{"formula": "LuMgNO", "sg": "#123", "case": "on the lattice of LuFeNO", "xc": "PET-OMat-S (machine-learned potential)", "lowest optical phonon at the zone centre (negative if imaginary) [cm⁻¹]": -36.36}
{"formula": "MnNiP4", "sg": "#10", "xc": "SevenNet-l3i5 (machine-learned potential)", "formation energy [eV/atom]": -0.46}
{"formula": "Rb2PI5", "sg": "#107", "xc": "HSE06", "calculated smallest direct gap [eV]": 2.737}
{"formula": "BaSr2ZrAl2O9", "sg": "P-3m1", "case": "+1% biaxial strain in the (0001) plane", "xc": "HSE12+SOC", "density of states within about 0.4 eV of the Fermi level [states/eV per atom]": 0.350, "energy relative to the unstrained cell [meV/atom]": 2.345, "mean in-plane stress, positive in tension [GPa]": 3.097}
{"formula": "Ir2CuAl", "sg": "#225", "xc": "RPA@r2SCAN", "formation energy [eV/atom]": -0.37}
{"formula": "BaMgOPo", "sg": "#186", "xc": "HISS+SOC", "volume [Å³/atom]": 28.3}
{"formula": "CdGdNiGe2", "sg": "#22", "xc": "HSE06", "density of states within about 0.4 eV of the Fermi level [states/eV per atom]": 0.211, "spin polarisation near the Fermi level [%]": 2.45, "largest spin moment on one atom [μB]": 7.154}
{"formula": "ScHf5", "sg": "P-62m", "xc": "LAK", "volume [Å³/atom]": 23.6}
{"formula": "TaNi2", "sg": "#191", "case": "on the lattice of MoNi2", "xc": "r2SCAN", "magnetic moment [μB/atom]": 0.00}
{"formula": "Y6Zn2Al3In", "sg": "I4mm", "xc": "LDA", "density of states within about 0.4 eV of the Fermi level [states/eV per atom]": 0.608}
{"formula": "CaZrTi2O7", "sg": "C2", "xc": "PBEsol", "lowest optical phonon at the zone centre (negative if imaginary) [cm⁻¹]": 88.98, "mean electronic relative permittivity": 4.442, "long-wavelength refractive index (mean over directions)": 2.108}
{"formula": "PdPt2Te3Se3", "sg": "R3", "xc": "rVV10", "density of states within about 0.4 eV of the Fermi level [states/eV per atom]": 0.415, "highest zone-centre vibration of the computed cell [cm⁻¹]": 183.2}